Computed values

one-shot HSE06 on r²SCAN+rVV10 orbitals and geometries predicts that a vacuum-separated HfO₂ (011) slab containing 6 cation planes and constructed from the non-centrosymmetric orthorhombic structure (space group Pca2_1) (polar axis c, with 3 H2O taken up on each face and 1 × (H⁺ taken off on the positive face and H⁺ added on the negative face) per 37 Å² cell) (remark: not checked against measurements; the bare film is only metastable) has a ΔE per cell for H₂O uptake by the bare film (ΔE < 0 is favorable) of -8.702 eV.
LDA on r²SCAN+rVV10 geometries predicts that a vacuum-separated Hf₀.₅Zr₀.₅O₂ (100) slab containing 6 cation planes and constructed from the non-centrosymmetric orthorhombic structure (space group Pca2_1) (polar axis c, Hf and Zr in alternate planes, with 1 × (O replaced by NH) on each face per 26 Å² cell) (remark: not checked against measurements; the bare film is only metastable) has a substitution energy relative to the clean slab, per O replaced by NH, with NH₃ as reactant and H₂O as by-product (negative if exothermic) of 0.971 eV.
r²SCAN+rVV10 gives a vacuum-separated ZrO₂ (001) slab containing 3 cation planes and constructed from the non-centrosymmetric orthorhombic structure (space group Pca2_1) (polar axis c, with 1 × (OH⁻ added on the positive face and H⁺ added on the negative face) per 27 Å² cell) (remark: not checked against measurements; the bare film is only metastable) a reaction energy relative to the bare film per pair of charges added to the surfaces, with uptake of H₂O (negative if favorable) of -3.418 eV.
PBEsol on r²SCAN+rVV10 geometries predicts that an unsupported w-ZnO(0001) film (P6_3mc, 6 cation layers) (2×2 cell, with 4 × (NH2⁻ added on the positive face and H⁺ added on the negative face) per 36 Å² cell) (remark: not checked against measurements; includes the effect of the field from its faces' net charge; the bare film is only metastable) has a reaction energy relative to the bare film per pair of charges added to the surfaces, with uptake of NH₃ (negative if favorable) of -0.922 eV.
LDA on r²SCAN+rVV10 geometries gives an unsupported w-AlN(0001) film (P6_3mc, 6 cation layers) (2×2 cell, with 2 × (Cl⁻ added on the positive face and H⁺ added on the negative face) per 33 Å² cell) (remark: not checked against measurements; includes the effect of the field from its faces' net charge; the bare film is only metastable) a reaction energy relative to the bare film per pair of charges added to the surfaces, with uptake of HCl (negative if favorable) of -5.955 eV.